Simulation summary

HSE06-D3//r2SCAN+rVV10 run on PH3 on an amorphous SiO2 surface with an Si-CH3 density of 4.1 nm⁻², coverage 0.69 per nm², intact (remark: not checked against measurements; one small patch, and a learned potential made the glass) finished: ΔE_ads (negative means binding) = -0.40 eV